compound	space group	case	method	remark	surface energy [J/m²]	experiment
body-centered cubic tantalum metal(001)	-	thickness t = 13.3 Å	PBEsol	doubtful: it includes the strain energy of another functional's geometry	2.73	Ta (bcc, Im-3m): mean surface energy = 2.8 J/m²
La2O2Se	P-3m1	(11-20) surface, 6.1 Å film	MACE-MPA-0 (machine-learned potential)	-	0.83	-
tetragonal RuNiAl2(110)	P4/mmm, tetragonal	thickness t = 12.6 Å	r²SCAN	doubtful: it includes the strain energy of another functional's geometry	2.11	-
wurtzite AlAs	P63mc	(10-10) surface, 7.0 Å film	rSCAN	doubtful: it includes the strain energy of another functional's geometry	0.73	-
orthorhombic Ag3Sn(100)	-	thickness t = 9.6 Å	PBEsol	-	0.75	-
orthorhombic diplatinum silicide(010)	Pnma, orthorhombic	thickness t = 7.3 Å	SevenNet-l3i5 (machine-learned potential)	-	1.32	-
PtGe2	Pnnm	(010) surface, 12.4 Å film	RPBE	doubtful: it includes the strain energy of another functional's geometry	1.03	-
beta-GaAlO3(100)	-	thickness t = 17.5 Å	PBEsol	-	0.78	-
rhombohedral MgZn4S5(11-20)	R3m, rhombohedral	thickness t = 7.8 Å	SevenNet-0 (machine-learned potential)	-	0.48	-
MnP-type platinum monogermanide(100)	Pnma, orthorhombic	thickness t = 11.5 Å	PBEsol	-	1.55	-
orthorhombic HfNb2CN2(001)	Immm, orthorhombic	thickness t = 9.4 Å	PBEsol	-	2.27	-
orthorhombic ScTaB2(100)	Pmn2_1, orthorhombic	thickness t = 6.3 Å	PBE	doubtful: it includes the strain energy of another functional's geometry	2.72	-
tetragonal Fe2NiO3(001)	I4/mmm, tetragonal	thickness t = 19.5 Å	PET-OMat-S (machine-learned potential)	-	0.56	-
IrPtAu2	P-6m2	(11-20) surface, 6.9 Å film	r²SCAN	-	1.45	-
Ti2AlC MAX phase	P63/mmc	(10-10) surface, 5.3 Å film	PET-MAD-S 1.6 (machine-learned potential)	-	2.71	-
low cristobalite (silicon dioxide)	-	(100) surface, thickness t = 7.5 Å	non-SCC DFTB (tight binding)	-	0.56	SiO2 (amorphous): mean surface energy = 0.27 J/m² (surface enthalpy)
eta-Hf3N2(11-20)	-	thickness t = 6.4 Å	r²SCAN	-	2.69	-
orthorhombic NbMo(010)	Cmmm, orthorhombic	thickness t = 9.2 Å	AM05	doubtful: it includes the strain energy of another functional's geometry	2.81	-
MgZnO2	Pmn21	(100) surface, 4.9 Å film	PET-MAD-S 1.6 (machine-learned potential)	-	1.38	-
monoclinic BiSbSeTe2(010)	Cm, monoclinic	thickness t = 4.2 Å	PBE	-	0.16	-
NaLiAl2S4	P3m1	(11-20) surface, 5.8 Å film	PBE	-	0.17	-
B1 cadmium(II) selenide(110)	-	thickness t = 8.0 Å	PET-MAD-S 1.6 (machine-learned potential)	-	0.54	-
monoclinic zirconium orthogermanate(100)	C2/m, monoclinic	thickness t = 16.9 Å	PBEsol	-	0.62	-
NiAs-type chromium monoantimonide(10-10)	P6_3/mmc, hexagonal	thickness t = 13.7 Å	PBE	doubtful: it includes the strain energy of another functional's geometry	0.89	-
tetragonal Ru3Ga(100)	I4/mmm, tetragonal	thickness t = 3.7 Å	PBEsol	-	2.42	-
rock-salt LiCl	Fm-3m	(110) surface, 14.3 Å film	TPSS	doubtful: it includes the strain energy of another functional's geometry	0.30	-
PdPtS2	Pmm2	(110) surface, 9.0 Å film	PBE	doubtful: it includes the strain energy of another functional's geometry	0.70	-
orthorhombic WMo(010)	Cmmm, orthorhombic	thickness t = 13.5 Å	optB88-vdW	doubtful: it includes the strain energy of another functional's geometry	3.22	-
rhombohedral HfZr(10-10)	R-3m, rhombohedral	thickness t = 6.3 Å	PBEsol	-	1.79	-
WGeSi	Cmcm	(001) surface, 9.2 Å film	PW91	doubtful: it includes the strain energy of another functional's geometry	1.81	-
SnGe2SeTe2	P3m1	(11-20) surface, 4.2 Å film	PBE	-	0.17	-
rhombohedral CoCuSi4(11-20)	R-3m, rhombohedral	thickness t = 3.8 Å	PBE	doubtful: it includes the strain energy of another functional's geometry	1.23	-